DFT results

With r2SCAN+rVV10, we obtain for the reaction O-H* + Ta(NMe2)5 → O-Ta(NMe2)4* + HNMe2 (Ta(NMe2)5 = pentakis(dimethylamido)tantalum) at a full inhibitor layer of (dimethylamino)trimethylsilane (bound by SiMe3(NMe2) + H* → SiC3H9* + C2H7N; 0.7 per nm²) on methylated amorphous SiO2 (a model of SiOCH), with 2.8 Si-CH3 and 1.4 OH per nm² (1.45 nm² cell) (remark: one patch of a glass that a learned potential made; the slab may have a lower form) a QTAIM charge of the reacting O atom at the transition state of -1.54 e, a QTAIM charge of the reacting H atom at the transition state of 0.58 e, a QTAIM charge of the reacting Ta atom at the transition state of 2.65 e and a QTAIM charge of the reacting N atom at the transition state of -1.22 e.